Calculated properties

wurtzite-type ZnO with magnesium substituted on 16.7% of the cation sites ((0001) thin film under -3% biaxial strain, one quasirandom Zn40Mg8O48 supercell) was studied in r2SCAN+rVV10 (remark: the same calculation in HSE06 missed its lab check), where its computed energy band gap (counting any defect levels) equals 1.59 eV.
Within HSE06 on r2SCAN+rVV10 geometries, an antiparallel PtS2/GaS heterobilayer with AbbA CbA stacking (PtS2 on top) (site order bottom to top, uppercase = anion, coherently strained layers) (remark: not checked against measurements) is found to have a computed energy band gap of 2.22 eV.
Ce-alloyed polar Pca2₁ HfO2 with Ce on 6.25% of cation sites ((111) film, +2% biaxial strain, one Hf30Ce2O64 SQS, lowest-barrier unconstrained switching path found, 32 f.u.) was studied in HSE06 on r2SCAN+rVV10 geometries (remark: the saddle is unconfirmed), where its computed energy band gap (at the transition state) equals 3.99 eV.
Within HSE06 on r2SCAN+rVV10 geometries, wurtzite-type AlN with scandium substituted on 50% of the cation sites ((0001) thin film under +2% biaxial strain, one quasirandom Al24Sc24N48 supercell) (remark: this method missed its lab check) is found to have a computed energy band gap (counting any defect levels) of 2.70 eV.
vacancy-compensated antipolar Pbca-HfO2 (12.5 cation% Gd, 6.25 cation% Ge, 3.12% of O sites vacant) (stress-free, Hf26Gd4Ge2O62 SQS supercell, one configuration) was studied in HSE06 on r2SCAN+rVV10 geometries (remark: not checked against measurements; a more distorted form of the stress-free antipolar phase is lower; 4f levels left out), where its computed energy band gap (counting any defect levels) equals 5.31 eV.
polar orthorhombic (Pca21) ZrO2 with Ge on 6.25% of the cation sites, with the dopants filling adjacent cation planes in turn, normal to the polar phase's c axis (stress-free, Zr30Ge2O64 cell, lowest unconstrained path found for polarization reversal in 32 formula units) was studied in HSE06 on r2SCAN+rVV10 geometries, where its computed energy band gap (at the transition state) equals 5.57 eV.
the 180° polarization domain wall with (100) as its wall plane in ferroelectric tetragonal PbTiO3 was studied in r2SCAN+rVV10 (remark: not checked against measurements), where its computed energy band gap (of a single domain, on the supercell's k-mesh) equals 2.04 eV, its computed energy band gap (with the walls, on the supercell's k-mesh) equals 2.04 eV, its VBM position relative to the single-domain VBM equals -0.04 eV and its CBO relative to a single domain equals -0.03 eV.
Sr-doped m-Hf0.75Zr0.25O2 (P21/c), 3.12 cat% Sr, with 1.56% compensating O vacancies (stress-free, Hf23Zr8SrO63 SQS supercell, one configuration) was studied in HSE (remark: not checked against measurements), where its computed energy band gap (counting any defect levels) equals 5.37 eV.